Simulation summary

formula, space group, system, functional, remark, result, measured
Pd2Cu3, R-3m, -, PET-OMat-S (machine-learned potential), without LO-TO splitting, maximum zone-center phonon frequency (no LO-TO splitting) 246 cm^-1, -
Ru6NbTaTi4, I4mm, -, GGA-PBE, -, "near-Fermi-level density of states (DOS, window half-width ≈ 0.4 eV) 0.646 states/eV per atom", -
PbSnSe2, R-3m, "(11-20) surface, 8.5 Å film", HSE06@PBE, -, EA 3.55 eV, -
Cs2SnI6, Fm-3m, "(111) surface, 20.9 Å film", GGA-PBEsol, -, EA 5.37 eV, -
(111) fluorite-type In2Au surface, -, 15.1-Å-thick slab, PBE+D3(BJ), doubtful: it includes the strain energy of another functional's geometry, surface formation energy 0.83 J m⁻², -
TaMoN2, P3m1, "(11-20) surface, 4.6 Å film", r²SCAN, doubtful: it includes the strain energy of another functional's geometry, surface formation energy 1.25 J m⁻², -
Bi2MnTe4, -, "neutral Te vacancy (next to 3 Mn) in a sheet, supercell of 28 atoms at an in-plane biaxial strain of +0.8%", GGA-PBEsol, "doubtful: the moment doesn't fit the electron count, so bands are partly filled on this k-mesh", calculated energy of the lowest unoccupied state relative to the highest occupied state 0.000 eV, -
(010) NiCoGeSi surface, Pmc21, 11.6-Å-thick slab, GGA-PBEsol, -, surface formation energy 2.25 J m⁻², -
CoTi, Pm-3m, -, LDA, doubtful, total magnetic moment per atom 0.00 μB per atom, -
Ga3AlIn8P12, P1, -, PET-OMAD-S (machine-learned potential), -, V/N 23.6 Å3/atom, -
h-gallium monotelluride, -, -, PBE+D3(BJ), -, length of lattice vector a 4.075 Å; unit-cell parameter c 16.64 Å; ρ 5.476 g/cc; nearest-neighbor distance averaged over all atoms 2.560 Å; average spacing between neighboring layers 8.320 Å, "a = 4.06, c = 16.96 Å (GaS type); GaTe (monoclinic, C2/m): density = 5.44 g/cm³"
(110) chalcopyrite silver gallium disulfide surface, I-42d, 8.2-Å-thick slab, GGA-PBE, -, calculated band-gap energy 1.58 eV, "bulk AgGaS2 (chalcopyrite, I-42d): band gap = 2.6 eV (direct, approximate)"
Mg2ZnO3, P-3m1, "neutral Zn vacancy, 48-atom cell", PBE+D3, -, M_tot per cell 1.975 μB; largest local spin magnetic moment μ_spin 0.259 μB, -
Ti5Se4, I4/m, -, GGA-PBEsol, -, "near-Fermi-level density of states (DOS, window half-width ≈ 0.4 eV) 0.745 states/eV per atom", -
hafnium titanate, Pmc21, "neutral Hf vacancy, calculated in a cell of 24 atoms", GGA-PBEsol, doubtful, largest local spin magnetic moment μ_spin 0.789 μB, -
Bi3SbSe6, -, "neutral Se vacancy (site 1 of 6) in a sheet, 20-atom simulation cell, with respect to the elemental phases", PBE+D3(BJ), doubtful: it includes the strain energy of another functional's geometry, formation enthalpy 1.63 eV, -
CoHfSi, F-43m, "Zr atom occupying a Hf lattice site, 1/8 substitution", GGA-PBEsol, -, M_tot per cell 6.564 μB; largest local spin magnetic moment μ_spin 0.423 μB, -
BiNaAsBr, R3m, -, PBE+D3(BJ), -, length of lattice vector a 4.120 Å; unit-cell parameter c 22.62 Å; ρ 5.793 g/cc; nearest-neighbor distance averaged over all atoms 2.825 Å; average spacing between neighboring layers 7.540 Å, -
graphite (carbon), P63/mmc, "neutral O in an interstitial position, calculated in a cell of 48 atoms", TPSS, -, calculated energy of the lowest unoccupied state relative to the highest occupied state 0.067 eV, -
(100) B3NP2 surface, Imm2, 6.0-Å-thick slab, HSE, -, calculated minimum vertical band gap 2.272 eV, -
(110) zinc-blende tantalum(IV) carbide surface, -, 10.2-Å-thick slab, GGA-PBEsol, -, workfunction 4.08 eV, TaC (Fm-3m): work function = 3.93 eV (298 K)
MoWO4, Cm, "isolated sheet, number of layers: 1", PBE+D3(BJ), -, formation energy per atom -1.83 eV/atom, -
HfSeTe, Cm, "isolated sheet, thickness of 2 layers", PBE+D3(BJ), -, cleavage energy E_cl 0.46 J m⁻², -
wurtzite H4NF, -, "C atom occupying a N lattice site, 1/6 substitution", PBEsol0, -, calculated energy of the lowest unoccupied state relative to the highest occupied state 4.362 eV; M_tot per cell 1 μB; largest local spin magnetic moment μ_spin 0.155 μB, -
β-titanous chloride, P63/mcm, "neutral Ti self-interstitial, calculated in a cell of 24 atoms", PBE+D3(BJ), -, "near-Fermi-level density of states (DOS, window half-width ≈ 0.4 eV) 0.611 states/eV per atom; M_tot per cell 5.053 μB; largest local spin magnetic moment μ_spin 1.367 μB", -
PbGeCSi, R3m, -, GGA-PBE, -, "near-Fermi-level density of states (DOS, window half-width ≈ 0.2 eV) 0.091 states/eV per atom", -
orthorhombic tridymite (silicon(IV) oxide), C2221, "(110) face, 13.2-Å-thick slab", HSE06@PBE, -, EA 4.41 eV, SiO2 (phase not stated): electron affinity = 0.9 eV
(11-20) TaZrC2 surface, R-3m, 9.6-Å-thick slab, GGA-PBE, -, "near-Fermi-level density of states (DOS, window half-width ≈ 0.2 eV) 0.376 states/eV per atom", -
Ti2CrN3, I4/mmm, -, GGA-PBE, -, total magnetic moment per atom 0.34 μB per atom, -
GaIn4P5, R3m, -, SevenNet-0+D3(BJ) (machine-learned potential), -, Voigt–Reuss–Hill shear modulus 26.12 GPa; E_Hill 69.08 GPa; elastic tensor component C11 101.0 GPa; elastic tensor component C12 47.91 GPa; elastic tensor component C13 44.41 GPa; elastic tensor component C33 107.4 GPa, -
PtSn2SSe5, Cm, -, rev-vdW-DF2, -, V/N 24.8 Å3/atom, -
CdO, F-43m, "(110) surface, 10.6 Å film", HSE, -, ionization energy 6.57 eV, -